Computed values

In2TeS (P21/m); DFT (LDA); ΔE vs. Fmmm order -14.70 meV per atom